Q: What does GGA-PBE give for Mg substituting for Al in Ga3AlN4 in P3m1 (1 in 4) (remark: doubtful: it includes the strain energy of another functional's geometry)?
A: The substitution energy is 2.9 eV.